Calculated properties

We ran optB86b-vdW on r2SCAN geometries on substitutional niobium on the zirconium site (Nb_Zr) in zirconium(IV) carbide in Fm-3m (remark: not checked against measurements) and found that its heat of solution of niobium (references: bulk Nb and bulk Zr) is 0.47 eV.
When substitutional rhenium on the cadmium site (Re_Cd) in Mg3CdTe4 in P-43m (ordered alloy) is calculated with r2SCAN+rVV10 with HSE06 band edges (remark: spin-orbit coupling matters here, and is left out; less sure for a partly filled d or f shell; a charge may not be stable; an unsure finite-size correction; the host's gap may be too narrow), the (2+/3+) charge transition level above the VBM is 0.07 eV and the (2+/3+) charge transition level below the CBM is 2.68 eV.